transition-state theory on r2SCAN+rVV10 (no better than guessing on published processes) gives the initial uptake of (1-ethyl-1,4-cyclohexadiene)(ethylbenzene)ruthenium with no inhibitor on amorphous Si3N4 (4.3 NH2 and 4.3 NH per nm²) relative to amorphous SiO2 (4.1 OH per nm²) (under 10 Pa of precursor) (remark: this method missed its lab check on sticking probabilities; first steps on ideal surfaces, not a film's selectivity; one patch of a glass that a learned potential made; the limits are for a further step that takes 1 s or no time; the reference surface relaxed to a lower form; the slab has a lower form; this approach missed its lab check on selectivity; uptake on Si3N4 is rough; uptake on SiO2 is rough) a lower limit of lg(r_Si3N4/r_SiO2) at 150 °C of -18.1, a lower limit of lg(r_Si3N4/r_SiO2) at 250 °C of -14.5, a lower limit of lg(r_Si3N4/r_SiO2) at 350 °C of -11.8, an upper-bound log10 uptake-rate ratio Si3N4/SiO2 at 150 °C of -11.5, an upper-bound log10 uptake-rate ratio Si3N4/SiO2 at 250 °C of -7.3 and an upper-bound log10 uptake-rate ratio Si3N4/SiO2 at 350 °C of -4.2.